First-principles data

crystal; system; theory; remark; C 1s binding energy (referenced to the vacuum level of the adsorbate-free surface, calibrated to one measured line) [eV]
pristine (001) facet of m-HfO2; C atom (bonded to 3 H and Al, and to Hf of the surface) of intact adsorbed AlMe3, 0.95 nm⁻² coverage; r2SCAN ΔSCF on r2SCAN+rVV10 geometries; "its lab check passed, but had no case like this; the surface is metastable, as it has a lower form; at best metastable, as a reacted form is lower"; 289.18
(101) surface of α-cristobalite SiO2 with a single-silanol density of 4.9 nm⁻²; "C atom (in C13H17O4Zr; bonded to H, 2 C and Zr; C-C 1.41 to 1.42 Å, C-Zr 2.52 Å; one of 4 alike) of the adsorbed product of the step O-Zr(MeCp)2(OMe)* + O3 → O-Zr(MeCp)(OMe)(MeCpO3)* (earlier: Zr(MeCp)2Me(OMe) binds at O-H and loses Me as CH4), 0.61 nm⁻² coverage"; r2SCAN ΔSCF on r2SCAN+rVV10 geometries; "its lab check passed, but had no case like this; the product may have lower forms"; 290.56